Simulation summary

amorphous Ga-Zn oxide (Ga:Zn = 5:1), O atom (bonded to 1 Ga and 2 Zn; 3.30 Å from the defect) at an O vacancy holding two H (charge +2; as one H on metal and a hydroxyl; the missing O was bonded to 2 Ga and 1 Zn; nearest metals Ga at 1.8 Å, Ga at 2.1 Å, Zn at 2.5 Å, Ga at 2.9 Å and Ga at 3.1 Å) / LAK on r2SCAN geometries (remark: such values missed their lab check; a learned potential made the glass) / ¹⁷O C_Q 4.48 MHz
amorphous In-Zn mixed oxide with a molar In-to-Zn ratio of 1:3, O atom (of a hydroxyl; neighbours Zn at 1.91 Å (which has 4 O), In at 2.16 Å (5 O), In at 2.17 Å (6 O); H at 1.073 Å; 1.07 Å from the defect) at interstitial H (charge +1; as a hydroxyl; nearest metals Zn at 2.4 Å, Zn at 2.5 Å, In at 2.6 Å, In at 2.7 Å and In at 2.7 Å) / LAK on r2SCAN geometries (remark: such values missed their lab check; a learned potential made the glass) / ¹⁷O C_Q 2.37 MHz / electric field gradient asymmetry parameter 0.45
amorphous In-Ga-Zn oxide (In:Ga:Zn = 10:1:1), O atom (bonded to 2 In and 1 Ga; 2.87 Å from the defect) at interstitial H (charge -1; as H on metal; nearest metals In at 1.9 Å, In at 2.2 Å, Ga at 2.9 Å, Zn at 2.9 Å and In at 3.1 Å) / LAK on r2SCAN geometries (remark: such values missed their lab check; a learned potential made the glass; usually not the lowest form at this charge) / ¹⁷O C_Q 4.91 MHz
amorphous In-Ga mixed oxide with a molar In-to-Ga ratio of 1:5, O atom (bonded to 1 In and 2 Ga; 2.86 Å from the defect) at an O vacancy with one H 2.8 Å away (charge -1; as H on metal; the missing O was bonded to 3 Ga; the metals nearest to the vacant site are Ga at 1.5 Å, Ga at 1.7 Å, Ga at 2.2 Å, Ga at 3.2 Å and Ga at 3.3 Å) / LAK on r2SCAN geometries (remark: such values missed their lab check; a learned potential made the glass; metals trap two of the electrons, and in HSE06 such forms are almost never as stable as charge +1) / ¹⁷O C_Q 4.88 MHz
amorphous In-Ga mixed oxide with a molar In-to-Ga ratio of 1:2, O atom (bonded to 1 In and 2 Ga at 1.89 to 2.09 Å), melt-quench model no. 5, without defects / HSE06 on r2SCAN geometries (remark: such values missed their lab check; a learned potential made the glass) / ¹⁷O C_Q 4.71 MHz
amorphous mixed oxide of indium, gallium and zinc in the atomic proportions 1:3:6, O atom (bonded to 2 In and 2 Zn at 1.97 to 2.37 Å), melt-quench model no. 6, without defects / HSE06 on r2SCAN geometries (remark: such values missed their lab check; a learned potential made the glass) / ¹⁷O C_Q -1.82 MHz
amorphous In-Ga oxide (In:Ga = 1:1), O atom (bonded to 3 In and 1 Ga; 3.83 Å from the defect) at two interstitial H from a split H2 (charge 0; as one H on metal and a hydroxyl; the metals nearest to either H are In at 1.8 Å, Ga at 2.3 Å, In at 2.7 Å, In at 2.7 Å and In at 2.8 Å) / r2SCAN meta-GGA (remark: such values missed their lab check; a learned potential made the glass) / ¹⁷O C_Q -2.55 MHz / electric field gradient asymmetry parameter 0.76
amorphous In-Zn mixed oxide with a molar In-to-Zn ratio of 1:5, O atom (bonded to 1 In and 3 Zn; 3.59 Å from the defect) at an O vacancy holding one H (charge -1; as H on metal; the missing O was bonded to 2 In and 2 Zn; nearest metals Zn at 1.8 Å, Zn at 2.0 Å, In at 2.3 Å, In at 2.7 Å and Zn at 3.4 Å) / HSE06 on r2SCAN geometries (remark: such values missed their lab check; a learned potential made the glass; it may ionize in a larger cell; metals trap two of the electrons, and in HSE06 such forms are almost never as stable as charge +1) / ¹⁷O C_Q 2.76 MHz
amorphous mixed oxide of indium, gallium and zinc in the atomic proportions 5:1:3, O atom (bonded to 2 In and 2 Zn; 3.07 Å from the defect) at two interstitial H from a split H2 (charge 0; as one H on metal and a hydroxyl; the metals nearest to either H are Zn at 1.7 Å, Zn at 2.0 Å, In at 2.5 Å, In at 2.6 Å and In at 2.6 Å) / r2SCAN meta-GGA (remark: such values missed their lab check; a learned potential made the glass) / ¹⁷O C_Q 3.14 MHz / electric field gradient asymmetry parameter 0.54
amorphous Ga-Zn oxide (Ga:Zn = 1:1), O atom (bonded to 2 Ga and 2 Zn; 2.80 Å from the defect) at an O vacancy holding one H (charge -1; as H on metal; the missing O was bonded to 2 Ga and 2 Zn; nearest metals Ga at 1.7 Å, Zn at 2.1 Å, Ga at 2.3 Å, Zn at 2.4 Å and Zn at 2.8 Å) / HSE06 on r2SCAN geometries (remark: such values missed their lab check; a learned potential made the glass; it may ionize in a larger cell; metals trap two of the electrons) / ¹⁷O C_Q 3.16 MHz
amorphous mixed oxide of indium, gallium and zinc in the atomic proportions 3:1:1, O atom (bonded to 3 In and 1 Zn; 2.59 Å from the defect) at an O vacancy holding two H (charge 0; as two H on metals; the missing O was bonded to 4 In; nearest metals In at 2.1 Å, In at 2.2 Å, In at 2.4 Å, In at 2.6 Å and In at 3.8 Å) / LAK on r2SCAN geometries (remark: such values missed their lab check; a learned potential made the glass; the structure isn't a minimum in HSE06) / ¹⁷O C_Q 2.31 MHz
amorphous mixed oxide of indium, gallium and zinc in the atomic proportions 1:1:2, O atom (bonded to 4 Zn; 3.11 Å from the defect) at an O vacancy with one H 3.7 Å away (charge -1; as H on metal; the missing O was bonded to 2 Ga and 1 Zn; the metals nearest to the vacant site are Zn at 1.4 Å, In at 1.9 Å, Zn at 2.3 Å, Ga at 3.0 Å and Zn at 3.3 Å) / r2SCAN meta-GGA (remark: such values missed their lab check; a learned potential made the glass; metals trap two of the electrons, and in HSE06 such forms are almost never as stable as charge +1) / ¹⁷O C_Q 2.17 MHz / electric field gradient asymmetry parameter 0.82
amorphous Ga-Zn mixed oxide with a molar Ga-to-Zn ratio of 1:5, O atom (bonded to 4 Zn; 3.75 Å from the defect) at interstitial H (charge -1; as a hydroxyl; nearest metals Zn at 2.3 Å, Zn at 2.3 Å, Zn at 2.4 Å, Zn at 2.4 Å and Zn at 2.5 Å) / LAK on r2SCAN geometries (remark: such values missed their lab check; a learned potential made the glass; it may ionize in a larger cell; metals trap two of the electrons, and in HSE06 such forms are almost never as stable as charge +1; includes a lasting rearrangement of the glass; the sign means little, as η is near 1) / ¹⁷O C_Q -1.01 MHz
amorphous In-Zn mixed oxide with a molar In-to-Zn ratio of 2:1, O atom (bonded to 4 In; 3.15 Å from the defect) at an O vacancy holding one H (charge -1; as H on metal; the missing O was bonded to 3 In; nearest metals In at 1.8 Å, In at 2.1 Å, In at 2.7 Å, In at 3.5 Å and In at 3.6 Å) / HSE06 on r2SCAN geometries (remark: such values missed their lab check; a learned potential made the glass; it may ionize in a larger cell; metals trap two of the electrons, and in HSE06 such forms are almost never as stable as charge +1) / ¹⁷O C_Q 3.53 MHz
amorphous In-Zn mixed oxide with a molar In-to-Zn ratio of 1:1, O atom (bonded to 3 In and 1 Zn; 3.43 Å from the defect) at interstitial H (charge +1; as a hydroxyl; nearest metals In at 2.4 Å, Zn at 2.4 Å, In at 2.7 Å, Zn at 2.7 Å and In at 2.7 Å) / r2SCAN meta-GGA (remark: such values missed their lab check; a learned potential made the glass; the sign means little, as η is near 1) / ¹⁷O C_Q 1.65 MHz / electric field gradient asymmetry parameter 0.93
amorphous InGaZnO4 of low density (4.75 g/cm³), O atom (of a hydroxyl; neighbours Ga at 2.05 Å (which has 5 O), Zn at 2.15 Å (4 O), In at 2.33 Å (5 O); H at 0.972 Å; 0.97 Å from the defect) at interstitial H (charge +1; as a hydroxyl; nearest metals Ga at 2.4 Å, Zn at 2.6 Å, In at 2.7 Å, Ga at 3.2 Å and Zn at 3.3 Å) / LAK on r2SCAN geometries (remark: such values missed their lab check; a learned potential made the glass; includes a lasting rearrangement of the glass) / ¹⁷O C_Q -5.83 MHz / electric field gradient asymmetry parameter 0.56
amorphous In-Ga-Zn oxide (In:Ga:Zn = 5:1:6), O atom (bonded to 1 In, 1 Ga and 1 Zn; 3.25 Å from the defect) at an O vacancy holding two H (charge 0; as one H on metal and a hydroxyl; the missing O was bonded to 2 In and 1 Ga; nearest metals Ga at 1.9 Å, In at 2.3 Å, In at 2.5 Å, Zn at 3.2 Å and Zn at 3.8 Å) / r2SCAN meta-GGA (remark: such values missed their lab check; a learned potential made the glass; it may ionize in a larger cell) / ¹⁷O C_Q 3.90 MHz / electric field gradient asymmetry parameter 0.59
amorphous mixed oxide of indium, gallium and zinc in the atomic proportions 4:2:3, O atom (bonded to 1 Ga and 3 Zn; 2.71 Å from the defect) at an O vacancy holding one H (charge -1; as H on metal; the missing O was bonded to 2 In and 2 Zn; nearest metals In at 1.7 Å, In at 2.1 Å, Zn at 2.3 Å, Zn at 2.3 Å and In at 3.2 Å) / HSE06 on r2SCAN geometries (remark: such values missed their lab check; a learned potential made the glass; metals trap two of the electrons, and in HSE06 such forms are almost never as stable as charge +1) / ¹⁷O C_Q -1.66 MHz
amorphous In-Ga mixed oxide with a molar In-to-Ga ratio of 3:1, O atom (bonded to 2 In and 1 Ga at 1.82 to 2.17 Å) (the lower in coupling of 2 such), melt-quench model no. 6, without defects / HSE06 on r2SCAN geometries (remark: such values missed their lab check; a learned potential made the glass) / ¹⁷O C_Q 4.72 MHz
amorphous mixed oxide of indium, gallium and zinc in the atomic proportions 1:4:1, O atom (bonded to 2 In and 1 Ga; to 2 In and 2 Ga without the defect; 2.33 Å from the defect) at an O vacancy (charge +2; the missing O was bonded to 1 In, 2 Ga and 1 Zn; nearest metals Ga at 1.9 Å, Zn at 2.2 Å, In at 2.3 Å, Ga at 2.4 Å and Ga at 3.5 Å) / HSE06 on r2SCAN geometries (remark: such values missed their lab check; a learned potential made the glass; includes a lasting rearrangement of the glass) / ¹⁷O C_Q 3.29 MHz
amorphous Ga-Zn mixed oxide with a molar Ga-to-Zn ratio of 1:2, O atom (bonded to 1 Ga and 3 Zn; 2.51 Å from the defect) at interstitial H (charge +1; as a hydroxyl; nearest metals Zn at 2.5 Å, Zn at 2.5 Å, Zn at 2.5 Å, Zn at 2.8 Å and Zn at 2.8 Å) / r2SCAN meta-GGA (remark: such values missed their lab check; a learned potential made the glass) / ¹⁷O C_Q -2.81 MHz / electric field gradient asymmetry parameter 0.59
amorphous mixed oxide of indium, gallium and zinc in the atomic proportions 1:3:2, O atom (bonded to 2 Ga and 1 Zn; 3.41 Å from the defect) at an O vacancy with one H 3.9 Å away (charge -1; as H on metal; the missing O was bonded to 2 Ga and 1 Zn; the metals nearest to the vacant site are Zn at 1.2 Å, Ga at 1.8 Å, Ga at 2.2 Å, Zn at 3.1 Å and Zn at 3.6 Å) / LAK on r2SCAN geometries (remark: such values missed their lab check; a learned potential made the glass; metals trap two of the electrons, and in HSE06 such forms are almost never as stable as charge +1; includes a lasting rearrangement of the glass) / ¹⁷O C_Q 4.62 MHz
amorphous mixed oxide of indium, gallium and zinc in the atomic proportions 3:2:1, O atom (bonded to 3 In and 1 Ga; 2.99 Å from the defect) at interstitial H (charge -1; as H on metal; nearest metals In at 1.8 Å, In at 1.9 Å, Ga at 2.9 Å, Ga at 3.0 Å and Ga at 3.1 Å) / LAK on r2SCAN geometries (remark: such values missed their lab check; a learned potential made the glass; usually not the lowest form at this charge; includes a lasting rearrangement of the glass) / ¹⁷O C_Q -1.83 MHz
amorphous mixed oxide of indium, gallium and zinc in the atomic proportions 2:3:1, O atom (bonded to 2 In and 1 Ga; to 2 In and 2 Ga without the defect; 2.18 Å from the defect) at an O vacancy holding one H (charge -1; as H on metal; the missing O was bonded to 1 In, 1 Ga and 2 Zn; nearest metals Zn at 1.8 Å, Zn at 1.9 Å, Ga at 2.1 Å, In at 2.4 Å and In at 3.4 Å) / HSE06 on r2SCAN geometries (remark: such values missed their lab check; a learned potential made the glass; metals trap two of the electrons, and in HSE06 such forms are almost never as stable as charge +1; the sign means little, as η is near 1) / ¹⁷O C_Q -3.94 MHz